Calculated properties

Calculations on the gas-phase protolysis Cu(P(CH3)3)Cp + HCl → Cu(P(CH3)3)Cl + CpH with transition-state theory with Eckart tunneling on ωB97M-V//ωB97X-D3(BJ) (remark: this method missed its lab check on rates) yield a log10 of the rate constant in cm³ molecule⁻¹ s⁻¹ (100 °C, high-pressure limit) of -14.9, a log10 of the rate constant in cm³ molecule⁻¹ s⁻¹ (200 °C, high-pressure limit) of -14.7, a log10 of the rate constant in cm³ molecule⁻¹ s⁻¹ (300 °C, high-pressure limit) of -14.5 and a log10 of the rate constant in cm³ molecule⁻¹ s⁻¹ (400 °C, high-pressure limit) of -14.3.